TaFe3B2 in P6/mmm | r2SCAN | resistivity times mean free path along worst axis: 17.2 ×10⁻¹⁶ Ω m²
Sr6HfO8 in Fm-3m | r²SCAN shifted to the HSE06 gap | refractive index at long wavelengths: 1.81 | electronic permittivity: 3.26 | refractive index at 589 nm: 1.84 | Abbe number: 39 | onset of direct absorption at 1 per μm: 5.13 eV | computed onset above band gap: 0.01 eV